HSE06 fit to orders gives monoclinic CrF$_5$Mn (C2/c, monoclinic) (transition: either) a paramagnetic Curie temperature θ$_p$ by energy-mapping analysis with HSE06 of 8 K. In experiments on CrF5Mn (phase not stated), the Curie-Weiss temperature is -16 K (magnetic susceptibility).
HSE06 fit to orders gives popovite (As$_2$Cu$_5$O$_{10}$) (transition: Néel) a paramagnetic Curie temperature θ$_p$ by energy-mapping analysis with HSE06 of -14 K.